Simulation summary

formula & space group & case & theory & result \\
\hline
monoclinic lithium boronitride & - & B vacancy (V$_{\mathrm{B}}$) & HSE & transition level above valence band (0/-1) 2.95 eV; transition level below conduction band (0/-1) 1.75 eV; transition level above valence band (-1/-3) 3.16 eV; transition level below conduction band (-1/-3) 1.55 eV \\
MnGaAl & P42/mmc & (101) surface, ending in Mn over 2 Al and, on the other side, ending in 2 Ga over Mn & r²SCAN & mean surface energy 1.70 J/m²; mean tensile surface stress averaged over directions -0.1 N/m \\